First-principles data

Q: What does DD-PBE0 on HSE06 geometries give for interstitial iron in 4H-silicon carbide (4H polytype, charge -1, spin 1/2, about C1 symmetry, nucleus: C with 4 Si at 1.79 to 1.98 Å and 1 Fe at 2.00 Å, 2.0 Å from the atom with the most spin)?
A: The A_iso(¹³C) is -5.70 MHz, the dipolar part of the ¹³C hyperfine interaction, (A∥ − A_iso)/2 is 2.64 MHz and the N↑ − N↓ in the atom's Voronoi cell is 0.023 electrons.